VMnCoGa (space group P-43m, No. 215) by r2SCAN -> E<sub>f</sub> -0.26 eV/atom
CdSnBiAs (space group Cc, No. 9) by r2SCAN+rVV10 -> E<sub>f</sub> -0.04 eV/atom
ScPd<sub>2</sub>Ga (space group Fm-3m, No. 225) by r2SCAN -> E<sub>f</sub> -0.88 eV/atom
YZr<sub>4</sub>N<sub>5</sub> (space group I4/m, No. 87) by r2SCAN -> E<sub>f</sub> -1.93 eV/atom